First-principles data

- trigonal ordered Mg₀.₅Zn₀.₅Se(112̄0) (space group P3m1), 8.2 Å film: DFT (PBEsol) IP 6.1 eV
- rhombohedral Cu₃Pt₂(101̄1) (space group R3̄m), 6.9 Å film: DFT (PBE) (remark: doubtful: it includes the strain energy of another functional's geometry) E_surf 2.0 J/m2
- orthorhombic VOClBr (space group Imm2), sheet, 3 layers: PBE+D3(BJ) N(E) within ~0.2 eV of E_F 0.346 states/eV per atom, degree of spin polarisation around E_F 99.96 %, maximum spin magnetic moment on a single atom 1.077 Bohr magnetons
- monoclinic SnTaS₃Se (space group Pm), sheet, 1 layer: r2SCAN+D3(BJ) heat of formation -0.7 eV atom⁻¹